Calculated properties

| Crystal | Symmetry | Case | Theory | Density of electronic states g(E) within roughly 0.2 eV on either side of the Fermi level [states/eV per atom] |
|---|---|---|---|---|
| Pd2SiGe | P21 | -2% uniaxial strain along [010] | vdW-DF-cx | 0.303 |
| TiSnSe4 | P2/m, monoclinic | -3% equibiaxial strain in (100), other strain components zero | optB88-vdW | 0.278 |